We ran DFT-PBEsol on InGa2P3 in C2221, orthorhombic (on the lattice of InGa2As3) and found that its CBM effective mass is 0.04 mₑ.